{"compound": "LaPtAlSi₂", "space_group": "I4mm, No. 107", "method": "HSE06 hybrid DFT", "average volume per atom [Å^3/atom]": 19}